Simulation summary

[SevenNet-0 (machine-learned potential)] WInO₄ (#65), (010) surface plane, film thickness 14.1 Å: specific surface energy = 0.42 J/m^2
[r²SCAN] YTi2Ir2 (I4/mmm), (100) surface, 8.4 Å film: specific surface energy = 1.89 J/m^2
[PBEsol] Ca4Mg3 (R-3), (10-10) surface, 8.6 Å film: specific surface energy = 0.64 J/m^2
[r²SCAN] Mg₂Y₃Ag (#123), (110) surface plane, film thickness 7.8 Å: specific surface energy = 1.07 J/m^2
[PBEsol] TiNbSb (#107), (100) surface plane, film thickness 7.0 Å: specific surface energy = 1.98 J/m^2
[HSE06] Y2Ge3N4O3 (P-421m), (100) surface, 3.9 Å film: specific surface energy = 1.94 J/m^2
[HSE06] HfGaAl (#129), (001) surface plane, film thickness 7.0 Å (remark: doubtful: it includes the strain energy of another functional's geometry): specific surface energy = 1.72 J/m^2
[r²SCAN] La₂S₃ (#12), (010) surface plane, film thickness 6.3 Å: specific surface energy = 0.49 J/m^2
[HSE06] LaZn4 (Cmcm), (100) surface, 9.4 Å film (remark: doubtful: it includes the strain energy of another functional's geometry): specific surface energy = 1.05 J/m^2
[r2SCAN+SOC] CaTl₃ (#221), (111) surface plane, film thickness 11.0 Å (remark: doubtful: it includes the strain energy of another functional's geometry): specific surface energy = 0.45 J/m^2
[PBEsol] UPt (#63), (001) surface plane, film thickness 7.9 Å: specific surface energy = 1.70 J/m^2
[TM] MgIrGe (#129), (100) surface plane, film thickness 8.2 Å (remark: doubtful: it includes the strain energy of another functional's geometry): specific surface energy = 1.63 J/m^2